Computed values

gas-phase dissociative ionization e⁻ + MoCp2(OMe)2 → MoCp2(OMe) + OCH3⁺ (rearranged) + 2 e⁻ by ωB97M-V//ωB97X-D3(BJ) (remark: not checked against measurements) → thermochemical threshold energy at 0 K 9.44 eV
a-SiO₂ (4.1 OH/nm²), dichlorobis(cyclopentadienyl)hafnium adsorbed on a full inhibitor layer of acetic acid (bound by AcOH + OH* → C2H3O2* + H2O; 3.4 per nm²), 1.45 nm² cell by rev-vdW-DF2//r2SCAN+rVV10 (remark: not checked against measurements; one patch of a glass that a learned potential made; the slab has a lower form) → molecular adsorption energy (negative if bound) -0.84 eV
InF₃ bulk phase [R-3c], etch reaction InF3(s) + 3 HCOOH(g) → In(HCOO)3(g) + 3 HF(g) by r2SCAN+rVV10 → overall reaction energy per atom removed 2.14 eV
bare Pt(111), N atom (in C2H6N; bonded to 2 C, and to 2 Pt of the surface) of the adsorbed product of the step SiMe3(NMe2) → SiMe3* + NMe2*, coverage 0.94 per nm² by PBEsol ΔSCF on r2SCAN+rVV10 geometries (remark: its lab check passed, but had no case like this; the program warned about the relaxation's electronic state; the product may have lower forms) → core-level N 1s binding energy (from the Fermi level, calibrated to one measured line) 398.75 eV
reaction NH₃* + F* → NH₂* + HF* on Mo(321) precovered with 7.2 F per nm², 1.11 nm² cell by harmonic transition-state theory on RPBE//rev-vdW-DF2 → log10 of the forward rate constant in s⁻¹ (200 °C, per site at unit coverages) -1.1, log10 of the forward rate constant in s⁻¹ (300 °C, per site at unit coverages) 1.3, log10 of the forward rate constant in s⁻¹ (400 °C, per site at unit coverages) 2.9
perovskite-phase CaZrO₃, (001) film at -2% biaxial strain, space group P21/m, pseudocubic axes a ≤ b by PBEsol on r2SCAN+rVV10 geometries (remark: not checked against measurements) → mean Born effective charge of Ca along a 2.43 e, mean Born effective charge of Ca along b 2.33 e, mean Born effective charge of Ca along c 2.46 e, mean Born effective charge of Zr along a 5.92 e, mean Born effective charge of Zr along b 5.75 e, mean Born effective charge of Zr along c 5.76 e
amorphous InGaZnO4 of low density (5.53 g/cm³), In atom (with a share of the trapped electrons; neighbours O at 2.16, 2.22, 2.23 and 2.26 Å; nearest metal Zn at 2.95 Å; 2.74 Å from the defect) at interstitial H (charge -1; as a hydroxyl; nearest metals In at 2.6 Å, In at 2.7 Å, In at 2.9 Å, Ga at 3.1 Å and In at 3.3 Å) by HSE06 ΔSCF on r2SCAN geometries (remark: not checked against measurements; a learned potential made the glass; metals trap two of the electrons, and in HSE06 such forms are almost never as stable as charge +1; without the cell's charged background, about 0.2 eV higher per unit of positive charge) → core-level In 3d binding-energy shift (relative to its element's mean in the defect-free film) -0.39 eV
H-covered Si(001)-2×1, strained by −1.5% in its plane, neutral C atom on Si's site, 2.29 nm² cell by r2SCAN+rVV10 (remark: this method missed its lab check) → segregation energy from the ninth atomic layer to the sixth atomic layer (negative if favourable) -0.03 eV
reaction RhO(chd)* → Rh(chd)* + O* on Rh(211), chd: 1,3-cyclohexadiene by r2SCAN+rVV10//rev-vdW-DF2 (remark: this method puts whole depositions too far uphill; the slab's lower magnetic state isn't used) → reaction energy (each species adsorbed separately) -0.38 eV
Hf₀.₅Zr₀.₅O₂:Al,Si (P21/c monoclinic), Al on 12.5% and Si on 6.25% of cation sites, compensating vacancies on 3.12% of O sites, stress-free, one quasi-random Hf13Zr13Al4Si2O62 cell by DFT (PBEsol) (remark: not checked against measurements; the polar phase is strongly distorted) → energy relative to the polar Pca21 phase -84.9 meV per formula unit
interstitial O in amorphous In-Zn oxide (In:Zn = 1:3), at a site where it rests at charge 0 as a peroxide ion, with O bonded to Zn at 1.94 Å, In at 2.17 Å, and O bonded to Zn at 1.98 Å, In at 2.24 Å, In at 2.63 Å by HSE06 (relaxed in HSE06) (remark: a learned potential made the glass; not checked against measurements, and a related check on crystals missed; one site in one model; includes a lasting rearrangement of the glass) → transition level below conduction band (-1/-2) 1.08 eV, transition level above valence band (0/-2) 1.53 eV, transition level above valence band (-1/-2) 1.09 eV
gas-phase reaction Mg(NCO)2 → Mg(NCO) + NCO by a collision-limit estimate on ωB97M(2)//PBE0-D3(BJ) (remark: not checked against measurements) → log10 of an upper bound on the high-pressure rate constant in s⁻¹ (200 °C) -31.1, log10 of an upper bound on the high-pressure rate constant in s⁻¹ (300 °C) -22.4, log10 of an upper bound on the high-pressure rate constant in s⁻¹ (400 °C) -16.3